TASK on r2SCAN geometries gives arsenic-doped silicon (Fd-3m) with a substitutional dopant concentration of 9.2×10²⁰ cm⁻³ (1.85 at.%) (periodically doped with neutral impurities, r2SCAN cell parameters from before doping, excluding SOC) (remark: the same calculation in HSE06 missed its lab check) an optical (conductivity) effective mass of electrons of 0.362 mₑ and an unscreened Drude plasma energy of 1.87 eV.

LAK on r2SCAN geometries predicts that InGaZnO4 (R3m) containing 3.1×10²¹ cm⁻³ of La_Zn defects (25% of Zn sites) (periodically doped crystal, Ga and Zn segregated by layer, neutral dopants, cell held at the pristine r2SCAN size and shape, no spin-orbit interaction) (remark: the same calculation in HSE06 missed its lab check) has an optical (conductivity) effective mass of electrons of 0.667 mₑ and an unscreened Drude plasma energy of 2.52 eV.

HSE06 on r2SCAN geometries predicts that InGaZnO4 (R3m) containing 3.1×10²¹ cm⁻³ of Ge_Zn defects (25% of Zn sites) (periodically doped crystal, Ga and Zn segregated by layer, neutral dopants, cell held at the pristine r2SCAN size and shape, no spin-orbit interaction) (remark: this method missed its lab check) has an optical (conductivity) effective mass of electrons of 0.656 mₑ and an unscreened Drude plasma energy of 3.59 eV.

r2SCAN predicts that InGaZnO4 (R3m) with Nb on 25% of the Zn sites (3.1×10²¹ cm⁻³) (crystal with Ga and Zn in separate layers, periodic array of neutral dopants, at the undoped r2SCAN lattice, no spin-orbit coupling) (remark: the same calculation in HSE06 missed its lab check) has an optical (conductivity) effective mass of electrons of 0.663 mₑ and an unscreened Drude plasma energy of 2.52 eV.

r2SCAN predicts that the F-43m InAs host with tin incorporated at 1.56% of the indium lattice positions (2.8×10²⁰ cm⁻³) (periodically repeated neutral impurity, at the pure host's r2SCAN+rVV10 lattice constants, SOC not included) (remark: the same calculation in HSE06 missed its lab check; the sampled k-points may miss some valleys) has an optical (conductivity) effective mass of electrons of 0.244 mₑ and an unscreened Drude plasma energy of 1.25 eV.

r2SCAN gives tetragonal SnO2 (P42/mnm) with 3.12% of the O atoms replaced by H (1.7×10²¹ cm⁻³) (periodically doped with neutral impurities, r2SCAN cell parameters from before doping, excluding SOC) (remark: the same calculation in HSE06 missed its lab check; the mass is rough, as the band is strongly mixed) an optical (conductivity) effective mass of electrons of 0.627 mₑ and an unscreened Drude plasma energy of 1.95 eV.

LAK on r2SCAN geometries gives 3C-SiC (space group F-43m) doped with 1.8×10²¹ cm⁻³ Sb occupying 3.7% of the C sites (periodically doped with neutral impurities, r2SCAN cell parameters from before doping, excluding SOC) (remark: the same calculation in HSE06 missed its lab check) an optical (conductivity) effective mass of electrons of 0.386 mₑ and an unscreened Drude plasma energy of 2.53 eV.

r2SCAN gives 3C-SiC (F-43m) with Sb on 1.56% of the C sites (7.6×10²⁰ cm⁻³) (periodic array of neutral dopants, at the undoped r2SCAN lattice, no spin-orbit coupling) (remark: the same calculation in HSE06 missed its lab check) an optical (conductivity) effective mass of electrons of 0.341 mₑ and an unscreened Drude plasma energy of 1.75 eV.

HSE06 on r2SCAN geometries gives ZnO (space group P63mc) doped with 1.2×10²¹ cm⁻³ Mo (2.78% of the Zn sublattice) (periodic doping, neutral charge state, lattice vectors held at pristine r2SCAN values, 3m symmetry at the dopant, SOC off) (remark: this method missed its lab check) an optical (conductivity) effective mass of electrons of 0.543 mₑ and an unscreened Drude plasma energy of 2.44 eV.

HSE06 on r2SCAN geometries predicts that the monoclinic β polymorph of Ga2O3 (C2/m) with Ga-site Sn doping (site fraction 4.17%, dopant density 1.6×10²¹/cm³) (dopants: neutral and periodic, site neighbors: 6 O, lattice: undoped r2SCAN, site symmetry: m, SOC: off) (remark: this method missed its lab check) has an optical (conductivity) effective mass of electrons of 0.453 mₑ and an unscreened Drude plasma energy of 2.20 eV.